DFT results

silicon (001)-2x1 passivated with hydrogen except at the sites involved, reaction Ga(CH3)2* + H* → GaCH3* + CH4(g) (elimination from an adsorbed fragment; the group's CH3 leaves with the other site's H, and its Ga atom bonds to that site) at neighbouring atoms of two dimers in one row (Si-Ga(CH3)2 and Si-H), 2.36 nm² supercell
functional: RPBE//r²SCAN+rVV10
remark: not checked against measurements
Ea: 1.96 eV
reverse energy barrier from the product state before desorption: 1.79 eV

α-cristobalite SiO2(101) with 4.9 single silanols per nm², reaction O-BMe2* + O3 → O-BMe(OOOMe)* (oxidant's insertion; following O-H* + BMe3 → O-BMe2* + CH4; the grafted B is bonded to one O of the surface), 1.63 nm² cell
functional: RPBE//r²SCAN+rVV10
remark: not checked against measurements; a barrierless path may exist; a lower path may exist; one determinant describes ozone poorly; other bonds change too
forward reaction barrier from the adsorbed state: 0.13 eV
ΔETS with reactants at infinite separation as reference: 0.32 eV
reverse barrier: 2.66 eV
effective energy barrier (largest climb from any state to any later state on the path): 0.32 eV

β-Si3N4(0001) with 6.0 NH2 and 6.0 NH per nm², etch step (*N)2(*NH)Si(SH) + HF(g) → (*N)2(*NH)SiF + H2S(g) (HF replacing SH), 1.50 nm² cell
functional: HSE06-D3(BJ)//r²SCAN+rVV10
remark: r2SCAN+rVV10 missed its lab check on barriers
ΔE‡ relative to the adsorbed reactants: 2.20 eV

otherwise chlorine-terminated Ge(001) 2x1 surface, reaction Si3H8(g) → Si2H5* + SiH3* (dissociative adsorption) at the two atoms of one dimer (bare Ge and bare Ge), 2.56 nm² surface cell
functional: HSE06-D3(BJ)//r²SCAN+rVV10 with a ωB97M-V cluster correction
remark: r2SCAN+rVV10 missed its lab check on barriers; one fragment hasn't reached its own site
forward reaction barrier from the adsorbed state: 0.44 eV
ΔETS with reactants at infinite separation as reference: -0.72 eV
effective energy barrier (largest climb from any state to any later state on the path): 0.44 eV